Calculated properties

| crystal | symmetry | functional | remark | result |
|---|---|---|---|---|
| Ca2AlO3Cl | P4/nmm | r2SCAN+rVV10 | - | bulk modulus K 72 GPa |
| BaSc4Ir3Cu | P4/nmm | r2SCAN | - | shear modulus of elasticity 26 GPa; tensile modulus 61 GPa |
| Au5Zn | R32 | r2SCAN | - | volume per atom 17.0 Å3/atom |
| Mg11Fe4O15 | Immm | r2SCAN | - | net magnetization 0.00 Bohr magnetons per atom |
| CsNiPd14BS2 | P1 | r2SCAN | the magnetic order is undecided | net magnetization 0.13 Bohr magnetons per atom |
| NaY2S3 | P-3m1 | r2SCAN | - | bulk modulus K 60 GPa |
| Si34B2C35O | Pmm2 | r2SCAN | - | E_form -0.32 eV/atom |
| W2Al3Si(110) surface | C2221 | r2SCAN | - | surface energy per unit area 2.14 J/m² |